We ran OFR2 on GeRhZr (Pnma) and found that its DOS within ~0.4 eV of E_F is 0.633 states/eV per atom.
When a V(Mg) (q = 0) center (next to 4 Pd) in Mg4Pd2Sn5 (P2/m) (calculated in a cell of 33 atoms) is calculated with AM05, the DOS within ~0.4 eV of E_F is 0.393 states/eV per atom.
When a Si(Al) center in Al3In2RhY3 (P31m) (1/9 substitution) is calculated with SG4, the DOS within ~0.4 eV of E_F is 0.393 states/eV per atom.
When AgAl3Au4Ca2 (P-4m2) is calculated with LDA, the DOS within ~0.4 eV of E_F is 0.426 states/eV per atom.